According to DFT (r2SCAN), the (105) surface of PrPd2As2 in I4/mmm has an E_surf of 0.83 J m⁻².
According to DFT (r2SCAN), the intermetallic Ca2Au2Pb(211) surface in P4/mbm has an E_surf of 0.70 J m⁻².
According to DFT (r2SCAN), the (112) surface plane of PrPd2Si2 (praseodymium palladium silicide) in I4/mmm has an E_surf of 1.36 J m⁻².
According to DFT (r2SCAN), the (111) surface plane of Hf6Zn6N (hafnium zinc nitride) in Fd-3m has an E_surf of 1.84 J m⁻².